formula	case	method	quadrupole coupling eQVzz/h of ¹¹B [MHz]	field-gradient asymmetry η	net spin on the atom (in its Voronoi cell) [electrons]	net s spin on the atom (in its PAW sphere) [electrons]	net p spin on the atom (in its PAW sphere) [electrons]
h-boron nitride	B–H complex (B_N–H_i), at the measured lattice, charge 0, spin 1/2, about Cs symmetry, nucleus: B with 1 H at 1.38 Å, 2 N at 1.43 Å and 1 B at 1.69 Å, 1.69 Å from the atom with the most spin	HSE	2.94	0.76	0.227	0.029	0.132